First-principles data

Formula	Space group	System	Method	Result
ordered Cd0.8Zn0.2Te(1 2 0) surface	I-4	-	r2SCAN meta-GGA	valence band maximum below the vacuum level 5.50 eV
chalcopyrite CuAlTe2	-	temperature: 600, bands: hse06, doping: 19	Boltzmann transport at a constant relaxation time (r2SCAN's bands fitted to HSE06's, with spin-orbit coupling)	thermopower at n = 10¹⁹ cm⁻³ and T = 600 K within the constant scattering time approximation -460 μV K⁻¹; conductivity effective mass m*c for 10¹⁹ cm⁻³ n-type doping at 600 K 0.47 m0; Fermi surface complexity factor at an electron concentration of 10¹⁹ cm⁻³ and 600 K 7.6; n-type PF_max (600 K, τ = 10 fs) 76.3 μW/(cm K²); peak thermoelectric power factor (PF) for electrons along the most favorable axis at 600 K with a constant relaxation time of 10 fs 82.8 μW/(cm K²); n-type PF_best/PF_worst at 600 K and the optimal doping for the best axis 1.3
AgCu2SbS4	I-42m	-	r2SCAN meta-GGA	shear modulus 22 GPa; Young modulus 59 GPa
CuAl2Se3I	Cm	-	HSE06 hybrid DFT	calculated direct gap Eg^dir 2.42 eV; mass density 4.44 g/cm3; decomposition energy (negative if stable) 41 meV atom⁻¹
keithconnite (Pd20Te7)	-	-	r2SCAN meta-GGA	shear modulus 23 GPa; Young modulus 66 GPa
Cu3MgFe2O8	C2/m	temperature: 300, grain: 20, mass of: Mg, mass: 300.0	Boltzmann equation in r2SCAN+U, with Mg's mass set to 300	mean relative phonon linewidth at 300 K (BTE, r2SCAN+U, one element's mass changed) 1.26 %; coherence fraction κC/κL at 300 K (r2SCAN+U, BTE, one element's mass changed) 2.88 %; four-phonon scattering fraction for heat-carrying phonons at 300 K (BTE, r2SCAN+U, one element's mass changed) 3.4 %; mean free path Λ50 at which the normalised cumulative κ_lat reaches 0.5 (r²SCAN+U BTE, one element's mass modified, T = 300 K) 97.9 nm
V7Co	Im-3m	-	r2SCAN meta-GGA	net magnetization 0.11 Bohr magnetons per atom
HoNiCu4	P-6m2	(30-31) surface, no spin	DFT (PBEsol)	surface formation energy 1.77 J/m²
TlTeI3	P1	-	HSE06, with r2SCAN's spin-orbit correction	calculated bandgap of the photodiode absorber 2.14 eV
Ca2Au6Ge3	R-3c	-	r2SCAN meta-GGA	ρ(300 K) for 8 nm × 8 nm wire from r2SCAN 86.3 micro-ohm cm
AgHgSI	P2_12_12_1	-	r2SCAN+rVV10	formation energy from the elements -0.26 eV/atom
ZrTaNi6	P-6m2	-	r2SCAN meta-GGA	formation energy from the elements -0.38 eV/atom
V3Mo	Fm-3m	-	r2SCAN meta-GGA	mass density 7.42 g/cm3; decomposition energy (negative if stable) 14 meV atom⁻¹; cohesive energy 4.98 eV/atom; density of states at the Fermi level 1.31 per eV per atom
Mg2Si5N8	Cc	-	r2SCAN meta-GGA	mass density 2.97 g/cm3; decomposition energy (negative if stable) 56 meV atom⁻¹; cohesive energy 5.61 eV/atom
V3O7	C2/c	-	r2SCAN+U	calculated Kane parameter Ep for the transition across the lowest direct bandgap 0.00 eV; calculated offset of the absorption edge above Eg 0.69 eV; birefringence at 589 nm 0.141; refractive index at a wavelength of 589 nm 2.63
Nb2CrB2	P4/mbm	-	r2SCAN, from the optical spectrum	intraband plasma energy ħω_p 2.93 eV